DFT results

Pd substituting for V in scheelite-type ScVO4 [I41/a] (1 in 4) was studied in GAM (remark: doubtful: it includes the strain energy of another functional's geometry), where its ΔE$_{sub}$ equals 9.3 eV.

Within HSE06, a Cd$_{\mathrm{Al}}$ center in B2 cobalt aluminide (1/16 substitution) is found to have a ΔE$_{sub}$ of 2.8 eV.

Within MACE-MPA-0 (machine-learned potential), a Br$_{\mathrm{O}}$ center (next to 2 Ga and 1 Ta) in wolframite-type gallium tantalate [P2/c] (1/16 substitution) is found to have a ΔE$_{sub}$ of 4.7 eV.

Within PBEsol, Pd substituting for Ni in Rh3NiZn4 [P4/mmm] (1 in 4) is found to have a ΔE$_{sub}$ of -0.6 eV.

Ta substituting for Sc (8-fold site) in Sc4Pt3Ag [R-3m] (1 in 16) was studied in r2SCAN+SOC (remark: doubtful: it includes the strain energy of another functional's geometry), where its ΔE$_{sub}$ equals 1.8 eV.

Within r2SCAN+rVV10, an Al$_{\mathrm{In}}$ center (site 1 of 8) in In$_4$P$_3$Sb [P1] (1/16 substitution) (remark: doubtful: it includes the strain energy of another functional's geometry) is found to have a ΔE$_{sub}$ of -0.4 eV.

A Li$_{\mathrm{Ta}}$ center in tantalum(IV) sulfide (TaS$_2$) [R-3m] (1/8 substitution) was studied in LDA (remark: doubtful: it includes the strain energy of another functional's geometry), where its ΔE$_{sub}$ equals 1.8 eV.

Within r2SCAN+D4, Sb substituting for Te (site 2 of 2) in Ba4SeTe3 [Pmmm] (1 in 12) is found to have a ΔE$_{sub}$ of 2.7 eV.

Within MACE-MPA-0+D3(BJ) (machine-learned potential), a Cu$_{\mathrm{Cd}}$ center in MgCdZn$_2$O$_4$ [I-4] (1/5 substitution) is found to have a ΔE$_{sub}$ of 1.5 eV.

A Mn$_{\mathrm{Ag}}$ center in NaAg$_3$TiTe$_4$ [P-43m] (1/12 substitution) was studied in AM05 (remark: doubtful: it includes the strain energy of another functional's geometry), where its ΔE$_{sub}$ equals 0.8 eV.

Within HSE06, As substituting for Sb in TiPd2Sb [P4/mmm] (1 in 8) is found to have a ΔE$_{sub}$ of 0.0 eV.

Within r2SCAN+D4, a S$_{\mathrm{As}}$ center (site 1 of 2) in In$_4$P$_3$As [P3m1] (1/6 substitution) is found to have a ΔE$_{sub}$ of 0.1 eV.

A Hg$_{\mathrm{Zn}}$ center (site 1 of 2) in Mg$_3$CdZn$_2$O$_6$ [Pmm2] (1/8 substitution) was studied in r2SCAN, where its ΔE$_{sub}$ equals 2.9 eV.

A S$_{\mathrm{Cl}}$ center (site 2 of 3) in TiN$_3$Cl$_3$ [P-1] (1/12 substitution) was studied in r2SCAN+D3(BJ), where its ΔE$_{sub}$ equals 2.6 eV.

Within TM, a Cu$_{\mathrm{Rh}}$ center (next to 1 P) in Rh$_2$Ni$_2$AsP [P4mm] (1/8 substitution) (remark: doubtful: the cell isn't fully relaxed) is found to have a ΔE$_{sub}$ of 1.8 eV.

A Pd$_{\mathrm{Ni}}$ center in SrRuNiSi$_2$ [I-4m2] (1/5 substitution) was studied in HSE06, where its ΔE$_{sub}$ equals -0.7 eV.

A P$_{\mathrm{Ge}}$ center in Si$_2$GeSn [Ama2] (1/8 substitution) was studied in PET-OMAD-S+D3(BJ) (machine-learned potential), where its ΔE$_{sub}$ equals 0.3 eV.

In substituting for Cd (next to 3 S and 1 Te) in MgCd2STe2 [P3m1] (1 in 8) was studied in HSE06 (remark: doubtful: it includes the strain energy of another functional's geometry), where its ΔE$_{sub}$ equals 0.9 eV.

Within PET-OMat-S (machine-learned potential), Sc substituting for Cu in L10 AuCu [P4/mmm] (1 in 16) is found to have a ΔE$_{sub}$ of -1.5 eV.

A Cd$_{\mathrm{Si}}$ center in Fe$_5$B$_2$Si [I4/mcm] (1/4 substitution) was studied in HSE06, where its ΔE$_{sub}$ equals 3.1 eV.

Within rVV10, Co substituting for Pt in PuPt2 [Fd-3m] (1 in 16) (remark: doubtful: it includes the strain energy of another functional's geometry) is found to have a ΔE$_{sub}$ of 0.9 eV.

Within r2SCAN, a Ta$_{\mathrm{Zr}}$ center in BZO (BaZrO$_3$) [Imma] (1/8 substitution) (remark: doubtful) is found to have a ΔE$_{sub}$ of 2.3 eV.

Ca substituting for Ba in BaZn2 [Imma] (1 in 8) was studied in r2SCAN+SOC (remark: doubtful: it includes the strain energy of another functional's geometry), where its ΔE$_{sub}$ equals -0.1 eV.

Within r2SCAN+rVV10, an Ag$_{\mathrm{Fe}}$ center in iron indium selenide (FeIn$_2$Se$_4$) [I-42m] (1/5 substitution) (remark: doubtful: it includes the strain energy of another functional's geometry) is found to have a ΔE$_{sub}$ of 0.5 eV.

An Y$_{\mathrm{Ba}}$ center (10-fold site) in Ba$_4$OBr$_6$ [P6$_3$mc] (1/16 substitution) was studied in HSE06, where its ΔE$_{sub}$ equals 2.6 eV.

Within r2SCAN, Nb substituting for Si in Co2HfSi2 [I4/mmm] (1 in 10) is found to have a ΔE$_{sub}$ of 3.9 eV.

An Al$_{\mathrm{Pt}}$ center in Sr$_6$RhPt [P-31c] (1/4 substitution) was studied in r2SCAN, where its ΔE$_{sub}$ equals 2.5 eV.

Within HSE06, a Cd$_{\mathrm{Al}}$ center (site 2 of 3) in La$_2$PtCu$_3$Al$_4$ [P-4m2] (1/16 substitution) (remark: doubtful: it includes the strain energy of another functional's geometry) is found to have a ΔE$_{sub}$ of 0.7 eV.

Within MACE-MPA-0 (machine-learned potential), a Sb$_{\mathrm{Si}}$ center in pyrochlore-type indium disilicate (1/8 substitution) is found to have a ΔE$_{sub}$ of 4.2 eV.

A vanadium-for-W substitution (next to 3 S and 3 Te) in Ta$_2$W$_2$S$_7$Te [P3m1] (1/8 substitution) was studied in SOGGA11 (remark: doubtful: it includes the strain energy of another functional's geometry), where its ΔE$_{sub}$ equals -0.5 eV.

Within LDA, a Cd$_{\mathrm{Si}}$ center in α-cristobalite silicon dioxide (1/8 substitution) (remark: doubtful: it includes the strain energy of another functional's geometry) is found to have a ΔE$_{sub}$ of 11.2 eV.

Within r2SCAN, Hf substituting for Ti in ScTiIrCo [F-43m] (1 in 8) is found to have a ΔE$_{sub}$ of -0.1 eV.